Relaxed structures from a DFT study of Na on Cu's site next to interstitial H in Cu2O (Pn-3m)

They can include metastable forms, forms that only their symmetry keeps from distorting, and reference structures, such as a clean host or a free molecule. Many lattices were held, and may come from another functional. Learned potentials proposed many of the starting structures, and made any amorphous part.

A supercell with the defect (47 Cu, 1 H, 1 Na and 24 O atoms, charge +1), relaxed in r2SCAN:
73
Lattice="8.494 -4.247 -4.247 -8.494 -4.247 -4.247 4.247 4.247 -8.494" pbc="T T T"
Na 2.187 -3.37 -13.92
O 3.208 -5.28 -13.839
O 3.136 -1.258 -13.793
Cu -2.054 -2.081 -12.762
Cu 4.179 -0.089 -12.794
Cu 4.392 -4.473 -12.675
Cu 6.268 -2.176 -12.736
Cu 2.108 -1.509 -12.116
O 1.082 -3.178 -11.849
O 9.591 0.829 -11.708
O 5.26 -3.229 -11.61
H 9.942 -0.074 -11.535
Cu 8.256 1.924 -10.788
Cu 2.107 -4.215 -10.709
Cu 0.028 -2.168 -10.701
Cu 6.308 0.01 -10.681
Cu -2.093 -4.253 -10.615
Cu 8.394 -2.175 -10.61
Cu -4.207 -2.084 -10.597
Cu 4.211 -2.095 -10.586
Cu -2.072 -0.017 -10.624
Cu 2.123 0.19 -10.459
O -1.078 -5.385 -9.571
O 3.2 -5.262 -9.648
O -1.014 -1.122 -9.581
O 7.335 -1.071 -9.584
O 3.229 -0.955 -9.502
O 3.205 3.193 -9.5
Cu 2.179 -6.344 -8.57
Cu -0.027 -4.268 -8.55
Cu 4.232 -4.236 -8.519
Cu -2.077 -2.179 -8.491
Cu -6.283 -2.141 -8.539
Cu 2.127 -2.055 -8.523
Cu 6.313 -2.137 -8.478
Cu -0.002 -0.013 -8.504
Cu 2.143 2.082 -8.483
Cu -4.203 -4.305 -8.45
Cu 8.294 0 -8.419
Cu 4.305 0.087 -8.445
O 1.162 -7.408 -7.466
O 1.01 -3.127 -7.54
O -3.118 -3.254 -7.395
O 5.284 -3.219 -7.395
O 1.027 1.078 -7.421
O 5.389 1.134 -7.403
Cu 2.007 -4.231 -6.463
Cu 4.144 -6.342 -6.367
Cu 0.164 -6.239 -6.44
Cu -6.305 -4.233 -6.386
Cu -4.203 -2.137 -6.391
Cu -0.015 -2.102 -6.41
Cu 8.521 -2.14 -6.408
Cu -2.091 -4.352 -6.345
Cu 6.377 -4.261 -6.339
Cu 4.232 -2.145 -6.335
Cu -2.13 -0.019 -6.317
Cu 2.112 0.031 -6.34
O -5.212 -5.32 -5.369
O 2.991 -5.326 -5.363
O -1.034 -1.075 -5.278
O 3.185 -1.052 -5.291
Cu 3.984 -4.128 -4.379
Cu -8.4 -4.227 -4.274
Cu 6.414 -2.285 -4.298
Cu 2.111 -2.148 -4.26
Cu -4.193 -4.242 -4.248
Cu -2.132 -2.086 -4.207
Cu 0.047 0 -4.246
O 0.965 -3.199 -3.258
O 1.126 1.072 -3.213
O -3.216 -3.117 -3.134
Cu -0.026 -2.113 -2.134

A supercell with the defect (47 Cu, 1 H, 1 Na and 24 O atoms, charge +1), relaxed in HSE06:
73
Lattice="8.494 -4.247 -4.247 -8.494 -4.247 -4.247 4.247 4.247 -8.494" pbc="T T T"
Na 2.199 -3.376 -13.914
O 3.218 -5.27 -13.832
O 3.161 -1.214 -13.793
Cu -2.089 -2.095 -12.756
Cu 4.379 -4.422 -12.681
Cu 6.286 -2.179 -12.739
Cu 2.108 -1.548 -12.163
O 1.063 -3.166 -11.8
O 9.56 0.857 -11.728
O 5.291 -3.23 -11.604
O 1.037 1.091 -11.646
H 9.953 -0.007 -11.507
Cu 2.11 -4.221 -10.696
Cu 0.002 -2.159 -10.662
Cu 6.311 0 -10.658
Cu 8.343 1.978 -10.731
Cu -2.113 -4.257 -10.608
Cu -4.217 -2.09 -10.598
Cu 4.237 -2.109 -10.584
Cu 8.437 -2.138 -10.611
Cu -2.089 -0.019 -10.626
Cu 2.125 0.167 -10.476
O -1.07 -5.37 -9.574
O 3.197 -5.278 -9.643
O -1.035 -1.101 -9.559
O 7.36 -1.065 -9.577
O 3.223 -0.976 -9.53
O 3.192 3.194 -9.511
Cu 2.165 -6.353 -8.569
Cu -0.021 -4.253 -8.554
Cu -4.21 -4.299 -8.475
Cu 4.233 -4.249 -8.523
Cu -2.088 -2.175 -8.482
Cu -6.295 -2.116 -8.538
Cu 2.124 -2.062 -8.53
Cu 6.334 -2.145 -8.487
Cu -0.01 -0.002 -8.488
Cu 4.291 0.06 -8.456
Cu 2.126 2.118 -8.472
Cu 8.339 -0.001 -8.435
O 1.142 -7.417 -7.47
O 1.013 -3.126 -7.531
O -3.134 -3.258 -7.404
O 5.289 -3.221 -7.414
O 1.039 1.082 -7.419
O 5.362 1.111 -7.404
Cu 2.023 -4.226 -6.469
Cu 4.152 -6.368 -6.392
Cu 0.141 -6.285 -6.421
Cu -2.098 -4.345 -6.353
Cu 6.368 -4.268 -6.354
Cu -6.325 -4.238 -6.4
Cu -4.212 -2.151 -6.388
Cu -0.009 -2.108 -6.394
Cu 4.235 -2.143 -6.366
Cu 8.523 -2.132 -6.405
Cu 2.126 0.021 -6.356
Cu -2.113 -0.032 -6.313
O -5.255 -5.326 -5.36
O 2.997 -5.349 -5.392
O -1.028 -1.082 -5.264
O 3.191 -1.07 -5.303
Cu 4.035 -4.216 -4.397
Cu -0.033 -4.301 -4.3
Cu -8.437 -4.234 -4.257
Cu -4.231 -4.244 -4.254
Cu 6.408 -2.25 -4.292
Cu 2.102 -2.136 -4.269
Cu -2.125 -2.116 -4.215
Cu 0.04 0.007 -4.237
O 0.998 -3.19 -3.236
O 1.122 1.086 -3.218
Cu -0.01 -2.108 -2.124

A supercell with the defect (47 Cu, 1 H, 1 Na and 24 O atoms, charge +1), relaxed in PBEsol:
73
Lattice="8.494 -4.247 -4.247 -8.494 -4.247 -4.247 4.247 4.247 -8.494" pbc="T T T"
Na 2.217 -3.458 -13.983
O 3.14 -1.25 -13.797
O 3.282 -5.348 -13.746
Cu -2.051 -2.097 -12.77
Cu 4.17 -0.086 -12.782
Cu 0.053 -0.012 -12.751
Cu 6.274 -2.165 -12.737
Cu 4.434 -4.489 -12.605
Cu 2.105 -1.563 -12.157
O 1.088 -3.2 -11.817
O 9.56 0.863 -11.768
H 9.864 -0.087 -11.671
O 5.283 -3.202 -11.589
Cu 2.115 -4.227 -10.673
Cu 0.035 -2.167 -10.688
Cu 6.307 0.018 -10.686
Cu -2.084 -4.246 -10.627
Cu 8.393 -2.167 -10.617
Cu -4.163 -2.126 -10.55
Cu 4.21 -2.082 -10.583
Cu -2.072 -0.019 -10.627
Cu 6.374 -4.252 -10.549
Cu 2.114 0.171 -10.491
O -1.067 -5.357 -9.567
O 3.21 -5.277 -9.618
O -1.01 -1.113 -9.58
O 7.347 -1.054 -9.592
O 3.213 -0.953 -9.51
O 3.188 3.201 -9.507
Cu 2.177 -6.356 -8.548
Cu -4.205 -4.298 -8.452
Cu -0.02 -4.252 -8.531
Cu 4.245 -4.235 -8.509
Cu -6.236 -2.193 -8.468
Cu -2.067 -2.176 -8.487
Cu 6.319 -2.115 -8.488
Cu 2.12 -2.047 -8.524
Cu 0.003 -0.003 -8.509
Cu 4.294 0.085 -8.462
Cu 2.132 2.09 -8.491
Cu 8.285 0.007 -8.4
O 1.144 -7.42 -7.459
O 1.017 -3.112 -7.524
O -3.115 -3.251 -7.396
O 5.289 -3.193 -7.404
O 1.029 1.087 -7.421
O 5.385 1.121 -7.421
Cu 2.011 -4.229 -6.461
Cu 4.145 -6.354 -6.384
Cu 0.182 -6.208 -6.444
Cu -6.315 -4.254 -6.37
Cu 6.378 -4.245 -6.354
Cu -4.196 -2.149 -6.37
Cu -0.011 -2.089 -6.401
Cu 8.519 -2.134 -6.39
Cu -2.081 -4.338 -6.344
Cu 4.226 -2.131 -6.342
Cu 2.102 0.034 -6.339
O -5.21 -5.34 -5.373
O 2.995 -5.342 -5.381
O -1.033 -1.07 -5.27
O 3.177 -1.045 -5.293
Cu 3.9 -4.052 -4.422
Cu -8.409 -4.224 -4.288
Cu 6.382 -2.254 -4.342
Cu 2.088 -2.133 -4.265
Cu -2.137 -2.085 -4.212
Cu 0.043 -0.003 -4.231
O 0.954 -3.191 -3.253
O -3.221 -3.126 -3.154
O 1.111 1.057 -3.182
Cu 3.992 -2.32 -2.328
Cu -0.041 -2.112 -2.13

A supercell with the defect (47 Cu, 1 H, 1 Na and 24 O atoms, charge +1), relaxed in RPBE:
73
Lattice="8.494 -4.247 -4.247 -8.494 -4.247 -4.247 4.247 4.247 -8.494" pbc="T T T"
O 2.796 -4.98 -13.993
O -0.71 -1.395 -13.967
Na 1.241 -2.996 -13.828
O 2.886 -1.359 -13.674
Cu 4.056 -4.215 -12.82
Cu -1.996 -2.085 -12.769
Cu 6.278 -2.146 -12.792
Cu 4.071 -0.179 -12.836
Cu 8.556 -0.169 -12.756
Cu 0.069 -0.118 -12.802
Cu 2.401 -1.895 -11.772
O 5.254 -3.279 -11.701
O 0.983 -3.278 -11.622
O 9.898 0.519 -11.641
O 1.028 1.008 -11.635
H 10.499 -0.116 -11.137
Cu 6.36 0.038 -10.778
Cu 2.131 -4.299 -10.591
Cu -0.046 -2.149 -10.584
Cu 8.299 -2.107 -10.578
Cu -4.432 -1.838 -10.574
Cu -2.153 0.088 -10.631
Cu 0.062 -6.47 -10.544
Cu -2.213 -4.187 -10.507
Cu 4.443 -2.119 -10.458
Cu 2.222 0.144 -10.452
O 3.332 -5.298 -9.597
O -1.118 -1.029 -9.574
O 3.431 3.104 -9.576
O -1.177 -5.436 -9.545
O 7.307 -0.957 -9.52
O 3.423 -0.91 -9.419
Cu 2.179 -2.027 -8.581
Cu 10.561 -2.009 -8.575
Cu 2.196 2.108 -8.602
Cu 2.218 -6.313 -8.526
Cu -0.094 -4.297 -8.536
Cu -2.143 -2.135 -8.499
Cu -0.078 0.082 -8.527
Cu 4.339 -4.245 -8.447
Cu 6.338 -2.126 -8.437
Cu 4.37 0.254 -8.332
Cu 8.179 -0.273 -7.988
O 0.994 -3.095 -7.616
O -3.152 -3.31 -7.484
O 0.919 1.279 -7.532
O 1.075 -7.273 -7.442
O 5.38 -3.233 -7.288
O 5.356 1.383 -7.233
Cu 2.044 -4.176 -6.515
Cu -0.043 -2.069 -6.451
Cu 2.008 0.232 -6.465
Cu 4.188 -6.344 -6.386
Cu -6.119 -4.397 -6.352
Cu -4.153 -2.199 -6.39
Cu -2.123 -0.046 -6.356
Cu -0.037 -6.3 -6.311
Cu -2.141 -4.373 -6.342
Cu 6.535 -4.332 -6.345
Cu 4.25 -2.109 -6.346
O 3.077 -0.935 -5.518
O 3.064 -5.239 -5.369
O -1.018 -1.047 -5.231
Cu 1.974 -2.122 -4.583
Cu 4.195 0.01 -4.366
Cu -8.276 -4.227 -4.319
Cu 6.46 -2.404 -4.195
Cu -2.122 -2.156 -4.205
Cu 0.114 0.038 -4.192
O 1.021 -3.286 -3.482
Cu 3.847 -2.134 -3.057
O 1.278 1.031 -3.102
Cu 0.129 -2.204 -2.263
